LiF(100), ligand transfer F* + AlCl3 → Cl* + AlFCl2, which hands Cl to a top Li atom (originally bonded to 5 F), 1.18 nm² cell by ωB97M-V//r2SCAN+rVV10 (remark: not checked against measurements) → adsorption energy of the unreacted molecule (negative = exothermic) -1.82 eV, reaction energy from the separated reactants to the separated products 0.03 eV, reaction energy to the adsorbed products, referenced to the separated reactants, excluding desorption -1.73 eV, desorption energy of the gaseous reaction product 1.75 eV
amorphous oxide of Ga and Zn in the atomic ratio 1:1, O atom (neighbours Ga at 1.75 Å (which has 3 O), Zn at 1.89 Å (4 O), Zn at 1.91 Å (4 O); 3.47 Å from the defect) at an O vacancy (charge +2; the missing O was bonded to 2 Ga and 1 Zn; nearest metals Zn at 2.0 Å, Ga at 2.2 Å, Ga at 2.9 Å, Zn at 3.3 Å and Ga at 3.5 Å) by r2SCAN with half a core hole (remark: such values missed their lab check; a learned potential made the glass) → O K-edge absorption onset shift relative to the same atom without the defect -0.50 eV, O K-edge XAS centroid shift vs. the same atom in the defect-free structure -0.04 eV
a-SiO2 carrying 1.4 free OH nm⁻², ligand transfer O* + TaF5 → O-TaF4* + F*, which hands F to a top Si atom (originally bonded to 4 O), surface unit cell of 1.45 nm² by rev-vdW-DF2//r2SCAN+rVV10 (remark: not checked against measurements; a higher saddle may lie on the way; a lower path may exist; one patch of a glass that a learned potential made; the barrier may be largely the molecule's release from another site; the site is in a strained three-membered ring; the surface is metastable, as it has a lower form) → intrinsic barrier from the adsorbed state 1.04 eV, ETS − E_separated reactants -0.04 eV, largest cumulative energy rise between any state and a later one on the reaction pathway 1.04 eV
hydroxylated m-HfO2(001) with 7.6 bridging OH per nm², reaction O-H* + O-Ti(OiPr)3* → (O)2Ti(OiPr)2* + iPrOH (later ligand exchange; following O-H* + Ti(OiPr)4 → O-Ti(OiPr)3* + iPrOH; the grafted Ti is bonded to two O and one OH of the surface), 1.06 nm² surface cell by RPBE//r2SCAN+rVV10 (remark: r2SCAN+rVV10 missed its lab check on barriers) → activation energy 0.93 eV, reverse-direction barrier height, max rise from a minimum to a saddle 0.48 eV
H-terminated Ge(001)-(2×1), reaction H* + H* → H2(g) (recombinative desorption) at facing atoms of two dimer rows (Ge-H and Ge-H), surface cell area 2.56 nm² by transition-state theory on rev-vdW-DF2//r2SCAN+rVV10 (remark: r2SCAN+rVV10 missed its lab check on barriers) → lg(k/s⁻¹) at 300 °C -0.5, lg(k/s⁻¹) at 400 °C 1.6, lg(k/s⁻¹) at 500 °C 3.2
alpha-Al2O3 (R-3c), Mo on Al's site, charge -1, spin 1, about C3 symmetry, nucleus: Mo with 6 O at 2.10 to 2.12 Å, part of the defect and with the most spin by r2SCAN on HSE06 geometries (remark: not checked against measurements) → quadrupole coupling constant e²qQ/h of ⁹⁵Mo 6.78 MHz
clean AlN (10-10), neutral Y atom on Al's site, surface cell area 1.23 nm² by HSE06-D3(BJ)//r2SCAN+rVV10 (remark: r2SCAN+rVV10 missed its lab check; includes a rearrangement of the surface) → segregation energy, 6th atomic layer → 3rd atomic layer (negative = favourable) -0.36 eV
otherwise H-covered Si(110), band of the bend of SiH bonded to three Si (6 modes per cell) beside the reacting site before the step SiHCl3(g) → SiCl3* + H* (at two bonded surface atoms (bare Si and bare Si)), 1.3 nm² cell by PBEsol (remark: not checked against measurements) → integrated IR absorption intensity per cell, polarised along the surface normal 2.6 km/mol
a shorted capacitor of wurtzite AlN (0001) between W(110) electrodes, 8 cation planes thick, bcc W strained to fit the film, abrupt single-domain model, polarized from bottom to top, with one N vacancy in the layer of cation plane 6 from the bottom, one per 42 Å², neutral cell by RPBE on r2SCAN+rVV10 geometries (remark: not checked against measurements) → E_f(vacancy) (vs. N2 at 0 K, uncorrected) 4.57 eV
HfSi(210) surface reaction SiHF* → SiF* + H* (Si-terminated slab, cell edges b < c < a) by harmonic transition-state theory on RPBE//rev-vdW-DF2 → log10 of the forward rate constant in s⁻¹ at 200 °C 8.9, log10 of the forward rate constant in s⁻¹ at 300 °C 9.7, log10 of the forward rate constant in s⁻¹ at 400 °C 10.3, log10(k_rev/s⁻¹) at 300 °C, per site at unit coverages 12.9
isolated Ru adatom on Au(111) under 1.5% biaxial tensile strain by transition-state theory on PBEsol with r2SCAN+rVV10's prefactor (remark: not checked against measurements; only a scale, as the barrier is under 3 kT) → adatom hop rate per path along the easy diffusion direction at 250 °C 2.3e+11 s⁻¹, adatom hop rate per path along the easy diffusion direction at 400 °C 3.9e+11 s⁻¹
HfN (Fm-3m), substitutional cadmium impurity at the hafnium site by optB86b-vdW on r2SCAN geometries (remark: not checked against measurements) → solution energy of Cd relative to bulk Cd and bulk Hf 4.60 eV
ruthenium (0001) bearing a complete H adlayer in the fcc positions, C atom (in a molecule with no bond to the surface; bonded to 3 H and Si; one of 3 alike) of intact adsorbed SiMe3(NEt2), coverage 0.99 × 10¹⁴ cm⁻² by r2SCAN ΔSCF on r2SCAN+rVV10 geometries (remark: its lab check passed, but had no case like this; at best metastable, as a reacted form is lower; the hole is probably overscreened in this small cell; a charge-transfer final state, so the main line may lie higher) → C 1s binding energy (referenced to the Fermi level, calibrated to one measured line) 284.45 eV
amorphous oxide of In and Ga in the atomic ratio 1:1, O atom (bonded to 3 In and 1 Ga; to 2 In and 1 Ga without the defect; 3.77 Å from the defect) at an O vacancy holding one H (charge +1; as H on metal; the missing O was bonded to 3 In and 1 Ga; nearest metals In at 2.0 Å, In at 2.1 Å, Ga at 2.4 Å, In at 2.6 Å and In at 3.8 Å) by HSE06 on r2SCAN geometries (remark: such values missed their lab check; a learned potential made the glass) → ¹⁷O quadrupole coupling C_Q (eQV_zz/h) -3.12 MHz
monoclinic ZrO2 (P21/c), Cl on O's site next to Ga on Zr's site, charge -1, spin 1/2, on the O site with 3 Zr at a mean 2.09 Å, about C1 symmetry, nucleus: Zr with 7 O at 2.05 to 2.30 Å, 3.29 Å from the atom with the most spin by PBEsol on HSE06 geometries (remark: hardly checked against measurements for such a metal; this charge is never the stable one; the orbital term is left out, and may be large; the isotropic part lacks core polarization) → anisotropic component (A∥ − A_iso)/2 of the ⁹¹Zr hyperfine tensor -1.48 MHz
4H-SiC, complex formed by a substitutional vanadium impurity at the silicon site and fluorine at an interstitial site, 4H polytype, charge +1, spin 1/2, on the quasi-cubic site of Si, about C1 symmetry, nucleus: C with 3 Si at 1.85 to 1.87 Å and 1 V at 1.96 Å, 1.96 Å from the atom with the most spin by HSE06 → principal ¹³C hyperfine coupling constant of smallest magnitude -9.85 MHz, ¹³C hyperfine principal value A2 (intermediate in magnitude) -15.4 MHz, A(¹³C) principal value (largest in magnitude) -17.6 MHz, core polarisation term of the ¹³C isotropic HFCC 2.45 MHz
a-Ga2O3, O atom (bonded to 3 Ga; 3.43 Å from the defect) at interstitial H (charge -1; as H on metal; nearest metals Ga at 1.5 Å, Ga at 2.5 Å, Ga at 2.8 Å, Ga at 3.2 Å and Ga at 3.4 Å) by r2SCAN (remark: such values missed their lab check; a learned potential made the glass; usually not the lowest form at this charge) → ¹⁷O quadrupole coupling C_Q (eQV_zz/h) 5.37 MHz, electric-field-gradient (EFG) asymmetry η 0.12
the aqueous cleavage of the Si-O bond of Si(OSiH3)3-OH (a cluster model of SiO2) by OH⁻ with N(CH3)4⁺, 3 further explicit waters, etchant at 1 mol/L, its parts already together, associative path by ωB97M-V/C-PCM//B3LYP-D4 (remark: this method missed its lab check; the change with temperature is unreliable) → log10 of the Eyring rate constant per bond (s⁻¹) at 80 °C and 1 M preassociated etchant 2.6
gaseous B(NH2)(NHtBu)2, name: aminobis(tert-butylamino)borane by ωB97M-V//ωB97X-D3(BJ) → N 2p character of the orbital vacated on vertical ionization 86 %, C 2p character of the orbital vacated on vertical ionization 10 %, hole-orbital RMS radius (vertical ionisation) 1.9 angstrom
the aqueous equilibrium [WO2(C2H3O2)(OH)2(H2O)]⁻ + C2H4O2 ⇌ [WO2(C2H3O2)2(OH)(H2O)]⁻ + H2O, ligand, in any protonation state: acetate by DLPNO-CCSD(T)/CBS//B3LYP-D4 plus ωB97M-V/SMD solvation with no outer waters (remark: not checked against measurements, and ωB97M-V/SMD's mean absolute error on binding constants is 9.3 log units) → log_10 K (25 °C) -0.1
amorphous oxide of In and Ga in the atomic ratio 3:1, In atom (bonded to 6 O; 2.60 Å from the defect) at interstitial H (charge +1; as a hydroxyl; nearest metals In at 2.4 Å, In at 2.6 Å, In at 2.6 Å, In at 2.8 Å and In at 2.9 Å) by r2SCAN (remark: such values missed their lab check, which had only other elements; a learned potential made the glass) → QCC C_Q for In-115 -116 MHz, electric-field-gradient (EFG) asymmetry η 0.86
amorphous oxide of Ga and Zn in the atomic ratio 2:1, O atom (bonded to 2 Ga and 1 Zn; 3.07 Å from the defect) at interstitial H (charge -1; as a hydroxyl; nearest metals Ga at 2.3 Å, Zn at 2.4 Å, Ga at 2.5 Å, Ga at 2.5 Å and Zn at 2.7 Å) by r2SCAN (remark: such values missed their lab check; a learned potential made the glass; metals trap two of the electrons; includes a lasting rearrangement of the glass) → ¹⁷O quadrupole coupling C_Q (eQV_zz/h) 5.55 MHz, electric-field-gradient (EFG) asymmetry η 0.20
amorphous HfO2 between TaN(001) electrodes with 4.8 more O per nm², interstitial O (1.9 Å into the amorphous HfO2 from the electrode's outer plane; nearest its centre are O at 0.0 Å, Ta at 2.0 Å and Hf at 2.1 Å) in a stack by PBEsol on r2SCAN geometries (remark: atoms' shifts narrowly missed their lab check; one small model of the interface; the stack has a lower, rebuilt form; includes a wider rearrangement of the stack) → defect-induced ΔEB(O 1s) (initial state, averaged over 2 atoms 2.7 Å from the defect center) -0.09 eV, defect-induced initial-state N 1s CLS of a single atom at 2.7 Å from the centre of the defect -0.06 eV, defect-induced initial-state O 1s CLS of a single atom at 3.1 Å from the centre of the defect -0.02 eV, defect-induced initial-state Ta 4f CLS of a single atom at 3.1 Å from the centre of the defect 0.02 eV, defect-induced initial-state O 1s CLS of a single atom at 3.2 Å from the centre of the defect -0.04 eV, defect-induced initial-state Ta 4f CLS of a single atom at 3.3 Å from the centre of the defect 0.15 eV
the reaction Al(dmap)(CH3)* → Al(dmap)* + CH3* on Al/Ni-terminated NiAl(110) precovered with 3.2 Al(CH3) per nm², 0.94 nm² cell, dmap: 1-dimethylamino-2-propoxide by harmonic transition-state theory on r2SCAN+rVV10//rev-vdW-DF2 (remark: the same calculation in rev-vdW-DF2 missed its lab check on clean surfaces' barriers) → log10 of the forward rate constant in s⁻¹ at 200 °C 1.3, log10 of the forward rate constant in s⁻¹ at 300 °C 3.4, log10 of the forward rate constant in s⁻¹ at 400 °C 4.8, log10(k_rev/s⁻¹) at 300 °C, per site at unit coverages 7.5